Task: estimate the r2SCAN meta-GGA result for Th3In (Pm-3m).
Answer: Ep,mid/Ep,max of the three principal plasma energies 1, solar absorptivity of a planar surface 28 %, luminous transmittance in daylight (10 nm film) 13 %, plasmonic quality factor −ε1/ε2 at 633 nm 0.42, reflectivity at 633 nm 71 % and reflectivity difference ΔR between polarisations at λ = 633 nm 0 points

Task: estimate the r2SCAN meta-GGA result for Heusler Rh2MnPb.
Answer: Ep,mid/Ep,max of the three principal plasma energies 1, solar absorptivity of a planar surface 48 %, luminous transmittance in daylight (10 nm film) 30 %, plasmonic quality factor −ε1/ε2 at 633 nm 0.00, reflectivity at 633 nm 49 % and reflectivity difference ΔR between polarisations at λ = 633 nm 0 points

Q: What does r2SCAN meta-GGA give for orthorhombic yttrium uranium boride (YUB8) (#65)?
A: The Ep,mid/Ep,max of the three principal plasma energies is 0.74, the solar absorptivity of a planar surface is 49 %, the luminous transmittance in daylight (200 nm film) is 0.00 %, the plasmonic quality factor −ε1/ε2 at 555 nm is 0.00, the reflectivity at 555 nm is 45 % and the reflectivity difference ΔR between polarisations at λ = 555 nm is 6 points.

Task: estimate the r2SCAN meta-GGA result for rhombohedral intermetallic ScZrNi2Sn2 (#160).
Answer: Ep,mid/Ep,max of the three principal plasma energies 1, solar absorptivity of a planar surface 56 %, luminous transmittance in daylight (10 nm film) 30 %, plasmonic quality factor −ε1/ε2 at 633 nm 0.00, reflectivity at 633 nm 44 % and reflectivity difference ΔR between polarisations at λ = 633 nm 1 points